Simulation summary

Crystal & Symmetry & Functional & Result \\
\hline
MgNi$_2$AsO$_6$ & P1 & r²SCAN+U & elastic constant (C44) 86.6 GPa; elastic constant (C55) 84.9 GPa; elastic constant (C66) 104 GPa; elastic constant (C14) -2.3 GPa; elastic constant (C15) 10.9 GPa; elastic constant (C16) 12.0 GPa \\
Sr$_3$Pt$_4$Ge$_4$ & Immm & r²SCAN & electrons per atom (filled shells, Pt 5d) 9.2; band centre from the Fermi level (filled shells, Pt 5d) -3.49 eV; electrons per atom (filled shells, Ge 4s) 1.5; band centre from the Fermi level (filled shells, Ge 4s) -8.94 eV; electrons per atom (filled shells, Ge 4p) 3.1; band centre from the Fermi level (filled shells, Ge 4p) -3.27 eV \\